Simulation summary

According to HISS, interstitial Na atom in the vicinity of the SiO₂/Si₃N₄ interface (1.6 Å into the amorphous SiO2 from interface 2, bonded to 3 O at charge +1) (remark: one site in one model; shallow levels aren't counted) has a stable charge state q for any E_F in the a-Si₃N₄ gap of 1 e.